Simulation summary

Within HSE06, the (010) surface of Y2CoRuO6 (space group P21/c) (ending in half a plane of O over half a plane of O and Y, from the bulk band edges) is found to have an electron affinity χ of 4.31 eV.

Within r2SCAN+U, the (010) surface of ZnFe2(AsO4)2(OH)2 (space group P21/c) (ending in O over FeAsO3H, from the bulk band edges) is found to have an electron affinity χ of 5.40 eV.

the (101̄4) MgPdO₃ surface (space group R3c, no. 161) (terminated by O over Mg, from the bulk band edges) was studied in HSE06, where its electron affinity χ equals 4.48 eV.

the (0 0 1) LiBeAs surface (space group P4/nmm, no. 129) (terminated by Li over As, from the bulk band edges) was studied in r2SCAN, where its electron affinity χ equals 1.78 eV.

Within HSE06, the (3 1 1) yttrium platinum antimonide surface (space group F4̄3m, no. 216) (terminated by a half-occupied layer of Y over Pt, from the bulk band edges) is found to have an electron affinity χ of 2.64 eV.

Within HSE06, the (001) surface of BaGe2F6 (space group C2/c) (ending in F over F and F, from the bulk band edges) is found to have an electron affinity χ of 1.57 eV.

the (011̄20) ordered Cd₀.₈Zn₀.₂Se surface (space group R3m, no. 160) (terminated by Cd₄ZnSe₅ over Cd₄ZnSe₅, from the bulk band edges) was studied in HSE06, where its electron affinity χ equals 4.68 eV.

Within HSE06, the (1 0 0) Bi₁₀Mo₃O₂₄ surface (space group C2, no. 5) (terminated by BiO over O, from the bulk band edges) is found to have an electron affinity χ of 2.88 eV.

The (010) surface of Sr4AlTaO8 (space group Cmmm) (ending in Sr2O2 over AlTaO4, from the bulk band edges) was studied in HSE06, where its electron affinity χ equals -0.45 eV.

Within HSE06, the (2 0 1̄) lead fluoride sulfate surface (space group C2/c, no. 15) (terminated by O₂F over Pb, from the bulk band edges) is found to have an electron affinity χ of 2.06 eV.

Within HSE06, the (0001) gallium monoselenide surface (space group P6̄m2, no. 187) (terminated by Se over Ga, from the bulk band edges) is found to have an electron affinity χ of 3.65 eV. Experiment gives GaSe (phase not stated) an electron affinity of 3.35 eV.

the (1 0 1̄) C₂₂H₁₈CuN₁₀O₁₄S₄ surface (space group P1̄, no. 2) (terminated by 2 H (out of OH₂) over S, C, O (out of OH₂) and C, from the bulk band edges) was studied in HSE06, where its electron affinity χ equals 3.49 eV.

the (112̄0) yttrium cyanamide surface (space group R3̄c, no. 167) (terminated by CN₄ over 2 C, from the bulk band edges) was studied in HSE06, where its electron affinity χ equals 2.34 eV.

Within r2SCAN, the (1 1 0) trilithium niobate surface (space group I4̄3m, no. 217) (terminated by Li₂O₂ over Li₂Nb, from the bulk band edges) is found to have an electron affinity χ of 2.04 eV.

Within HSE06, the (0 0 1) Ba₂NdBiO₆ surface (space group C2/m, no. 12) (terminated by a half-occupied layer of Bi over 2 O, from the bulk band edges) (remark: 4f levels left out) is found to have an electron affinity χ of 1.65 eV.

the (0 0 1) Ca₇CuPt₂O₁₂ surface (space group C2, no. 5) (terminated by Ca over O, from the bulk band edges) was studied in r2SCAN, where its electron affinity χ equals 2.95 eV.